- HfO2(001) (monoclinic, clean surface), F atom (in C4F4; bonded to C; F-C 1.30 Å) of reacted hexafluorobutadiene (split into C4F4 (on Hf and O) and 2 × F (on Hf)), surface coverage 0.95 nm⁻²: HSE06 ΔSCF on r2SCAN+rVV10 geometries (remark: its lab check passed, but had no case like this; the surface is metastable, as it has a lower form; other products may be lower) F 1s BE (vs. E_vac of the adsorbate-free surface, one-point calibration to experiment) 694.12 eV
- 3C-CSi, complex of a carbon-on-silicon antisite defect and a silicon vacancy (CSi–VSi), charge-state-specific ground-state geometry: DD-r2SCAN (remark: the spin is unsure; not checked against measurements) minimum eigenvalue of the elastic dipole tensor P(q = -1), electron chemical potential at the VBM (positive for a defect that expands the host) -14.3 eV, intermediate principal component of the defect elastic dipole in charge state -1, Fermi energy at the valence-band maximum, positive for a defect that expands the host -12.0 eV, highest elastic dipole principal value for the defect with charge -1, Fermi level at the top of the valence band (expansion positive) -5.6 eV
- NiAl (CsCl prototype) with Ni replaced by W at the Σ5 [001](210) STGB, 2.73 at/nm² of solute: r2SCAN + Landauer transport (remark: this method missed its lab check on pure metals' clean boundaries; the solute changed the boundary's structure; may not be converged) added area-specific resistance vs. the undoped boundary 0.426 fΩ m², Sharvin-corrected specific resistance 1.24 fΩ m², mean electron reflection probability 55.8 %, G/A (Landauer) 0.4493 ×10¹⁵ S/m²
- OH-terminated m-ZrO2(-111) (4.5 bridging OH nm⁻²), surface Zr atom (bonded to 6 O, and to N of the adsorbate; 1.5 Å below the adsorbate-free surface's top heavy atom) beside the adsorbed product of the step O-Hf(NEtMe)3* + H2O → O-Hf(NEtMe)2(OH)* + HNEtMe (earlier: Hf(NEtMe)4 binds at O-H and loses NEtMe as HNEtMe), surface coverage 0.75 nm⁻²: r2SCAN ΔSCF on r2SCAN+rVV10 geometries (remark: its lab check passed, but had no case like this; its calibration, in a metal, may not carry over; the product may have lower forms; less sure for a transition metal in a compound) Zr 3d5/2 BE (vs. E_vac of the adsorbate-free surface, one-point calibration to experiment) 186.04 eV
- hydroxylated (101) face of α-cristobalite (SiO2) bearing 4.9 Q³ silanols per nm², etch step (*O)SiF3 + HBr(g) → *OH + SiBrF3(g) (HBr breaking the last Si-O back bond; once the site has reacted with 2 HF), simulation cell of 1.63 nm²: transition-state theory on HSE06-D3(BJ)//r2SCAN+rVV10 (remark: r2SCAN+rVV10 missed its lab check on barriers; a higher saddle may lie on the way; the saddle covers only a later part of the step) log base 10 of the per-second reaction rate constant of the adsorbed species at 25 °C -10.1, log base 10 of the per-second reaction rate constant of the adsorbed species at 250 °C -0.1, log base 10 of the per-second reaction rate constant of the adsorbed species at 600 °C 5.2
- (111) surface of CaF2, reaction Ca* + 2 F* + TMEDA(g) → Ca vacancy + CaF2(TMEDA)(g) (TMEDA = tetramethylethylenediamine) at a top Ca atom (originally bonded to 7 F), surface area of 1.52 nm² per cell: r2SCAN+rVV10 (remark: not checked against measurements) ΔE_rxn per atom removed (overall reaction) 4.82 eV
- amorphous In-Zn oxide (In:Zn = 1:1), In atom (bonded to 4 O at 2.01 to 2.15 Å), defect-free, quenched sample 7: r2SCAN with semicore states (remark: such values missed their lab check, which had only other elements; a learned potential made the glass) ¹¹⁵In nuclear quadrupole coupling constant (C_Q) 304 MHz
- GaInO4Zn (No. 160), germanium-for-indium substitution (GeIn), ordered structure, +1 charge state: r2SCAN + T-matrix (remark: not checked against measurements; the defect's scattering is probably a little low; a charged defect's resonance can depend on the cell's size; the real, disordered material conducts heat much less well) f_res,min from the phonon scattering phase shifts, sharp or broad resonance 2.6 THz
- pristine (111) facet of Ir, ordered monolayer of the thiol C2H6S (R-SH → RS* + ½ H2, R = ethyl), 1-molecule cell, 5.24 molecules/nm²: rev-vdW-DF2 (remark: not checked against measurements; a thicker slab probably binds a little more strongly) per-molecule reaction energy ΔE_r (from the uncoated surface and gaseous reactant, ΔE_r < 0 favorable) -1.72 eV, grafting energy per unit area from the vapour onto the ungrafted surface (negative = favourable) -9.0 eV/nm²
- C (No. 227), complex of a substitutional nitrogen dopant and interstitial hydrogen (N_{C}–H_{i}), total magnetic moment 1 μB for q = +1 and 0 μB for q = 0: DD-r2SCAN (remark: such values missed their lab check) structural relaxation energy of the q = +1 state from the atomic positions of the q = 0 state 0.50 eV, Huang–Rhys factor S for relaxation in charge state +1 from the geometry of charge state 0 3.8, effective phonon energy ħΩ in charge state +1, along the +1/0 configuration coordinate 131 meV, structural relaxation energy of the q = 0 state from the atomic positions of the q = +1 state 0.74 eV, Huang–Rhys factor S for relaxation in charge state 0 from the geometry of charge state +1 5.2, effective phonon energy ħΩ in charge state 0, along the +1/0 configuration coordinate 142 meV
- reaction Ti(NH3)CpCl2* → Ti(NH3)CpCl* + Cl* on N/Ti-terminated TiN(100): harmonic transition-state theory on optB88-vdW//rev-vdW-DF2 (remark: the same calculation in rev-vdW-DF2 missed its lab check on barriers; a lower minimum than the products' lies just after the saddle) log10 of the reverse reaction rate per site in s⁻¹ at unit coverages and 300 °C 9.8
- In dangling bond (backed by two P and one O) with added OH near the interface of Al2O3 on In-terminated InP(001), 0.4 Å inside InP from interface 1, the cation-terminated top InP (001) surface capped by Al2O3: HSE06 (remark: one site in one model; shallow levels aren't counted; a lower structure may be missing; the passivant also bonds to other atoms) sole stable charge state within the InP band gap 0.00 e
- pristine Mo(110) slab, band of the symmetric Mo-N stretch of NH bonded to three Mo (one mode per cell) at the reacting site after the step NH2* → NH* + H* (earlier: NH2 is adsorbed alone), in-plane cell area of 1.1 nm²: PBEsol (remark: the product may have lower forms) average bond length for the stretching mode 2.089 Å
- wurtzite AlN (No. 186), cerium-for-aluminum substitution (CeAl), uncharged, spin moment 1 μ_B per defect, 1e20 defects per cm³: r2SCAN + T-matrix and Boltzmann transport (remark: this method missed its lab check; leaves out scattering by the defect's spin or reorientation) average mass-only phonon-defect scattering rate at 2 THz 3.1 ns⁻¹, average mass-only phonon-defect scattering rate at 3 THz 33 ns⁻¹, average mass-only phonon-defect scattering rate at 4 THz 340 ns⁻¹, average mass-only phonon-defect scattering rate at 6 THz 120 ns⁻¹, average mass-only phonon-defect scattering rate at 8 THz 58 ns⁻¹, average mass-only phonon-defect scattering rate at 12 THz 72 ns⁻¹
- amorphous In-Ga-Zn oxide (In:Ga:Zn = 2:1:3), O atom (bonded to 3 In and 1 Ga; 3.41 Å from the defect) at an O vacancy (charge +2; the missing O was bonded to 2 In and 1 Zn; nearest metals Zn at 2.4 Å, Zn at 2.6 Å, In at 2.7 Å, In at 3.0 Å and In at 3.1 Å): LAK on r2SCAN geometries (remark: such values missed their lab check; a learned potential made the glass) ¹⁷O C_Q 2.00 MHz
- oxygen vacancy near the a-SiO2/β-Ga2O3(-201) interface, site 2.9 Å inside β-Ga2O3, measured from interface 1, coordinated by 4 Ga: r2SCAN (remark: one site in one model; one charge is only metastable; the same calculation in HSE06 missed its lab check) (0/-1) trap energy level above the β-Ga2O3 valence band (E_T − E_V) 3.35 eV
- amorphous In-Ga oxide (In:Ga = 1:5), O atom (bonded to 3 Ga; 2.90 Å from the defect) at an O vacancy with one H 2.2 Å away (charge -1; as H on metal; the missing O was bonded to 3 Ga; the metals nearest to the vacant site are Ga at 1.5 Å, Ga at 1.6 Å, Ga at 2.2 Å, In at 3.2 Å and Ga at 3.4 Å): LAK on r2SCAN geometries (remark: such values missed their lab check; a learned potential made the glass; metals trap two of the electrons, and in HSE06 such forms are almost never as stable as charge +1) ¹⁷O C_Q 5.65 MHz
- a single Os adatom on monolayer MoSe2: rev-vdW-DF2 (remark: the same calculation in r2SCAN+rVV10 missed its lab check on barriers; the adatom is metastable, as it's lower once it enters or rearranges the surface; assumes that the spin changes freely along the path) hopping diffusion barrier E_hop along the lowest-barrier direction 1.477 eV
- amorphous In-Zn oxide (In:Zn = 1:2), O atom (neighbours Zn at 1.89 Å (which has 3 O), Zn at 2.07 Å (4 O), In at 2.29 Å (6 O), In at 2.32 Å (5 O); 2.3 Å from the defect) at an O vacancy (charge 0; the missing O was bonded to 5 Zn; nearest metals Zn at 1.7 Å, Zn at 1.8 Å, Zn at 2.0 Å, Zn at 2.1 Å and Zn at 2.5 Å), 1 eV broadening, energy scale calibrated to ZnO's measured peak: LAK with a full core hole on r2SCAN geometries (remark: not checked against measurements; a learned potential made the glass; it may ionize in a larger cell) peak absorption cross section at the oxygen K edge (1st peak out of 3) 1.17 Mb, O K-edge absorption cross section at the 2nd of 3 peaks 0.54 Mb, O K-edge XANES peak cross-section (peak 3 of 3) 0.50 Mb
- Ge4Se3S (P-1), Ba on Ge's site, an ordered alloy, on the 2i site with 1 S + 2 Se neighbours at a mean 2.53 Å: HSE06 shortest Ba–S bond length, q = 0 3.10 Å, Ba displacement from the ideal lattice site, charge state 0 0.57 Å
- P_Si at the (114)[1-10] symmetric tilt grain boundary in C11b WSi2, solute on the Si site 3.5 Å away from the interface plane, boundary area of 0.82 nm² per solute atom: r2SCAN (remark: not checked against measurements) solute segregation energy, referenced to a substitutional site in bulk WSi2 (negative values favour segregation) -0.25 eV
- Fe in place of Ti paired with a vacancy of O at the 180° domain wall on (100) in tetragonal BaTiO3, with a and b clamped to SrTiO3, charge +1, defect at (0.5, 0.5, 0.5) and (0.5, 0, 0.5) of the non-polar parent's cell, one defect per 65 Å² of wall, wall moving held flat: HSE06 on r2SCAN+rVV10 geometries (remark: not checked against measurements; sensitive to the k-mesh; uncorrected for its images' field, which can attract the wall; may not be converged with the cell's length) domain-wall step barrier through the defect, easier direction 0.245 eV, domain-wall step barrier through the defect, harder direction 0.245 eV, E_a for domain-wall motion past the defect (overall, easy direction) 0.423 eV, overall migration barrier of the domain wall past the defect in the harder direction 0.423 eV
- gaseous RuClBr2, name: dibromochlororuthenium: G0W0@ωB97X-D3(BJ)//ωB97X-D3(BJ) (remark: not checked against measurements) binding energy of occupied level 13 counted down from the HOMO, degenerate levels counted once 12.9 eV, binding energy of occupied level 14 counted down from the HOMO, degenerate levels counted once 13.1 eV, binding energy of occupied level 15 counted down from the HOMO, degenerate levels counted once 13.2 eV, binding energy of occupied level 16 counted down from the HOMO, degenerate levels counted once 13.6 eV, binding energy of occupied level 17 counted down from the HOMO, degenerate levels counted once 13.7 eV, binding energy of occupied level 18 counted down from the HOMO, degenerate levels counted once 13.9 eV
- Hf(HN(CH3)2)(N(CH3)2)(NH2) adsorbed on Hf/N-terminated HfN(100): rev-vdW-DF2 (remark: this method missed its lab check) energy of formation from Hf(s), CH4(g), NH3(g) and H2(g) 0.25 eV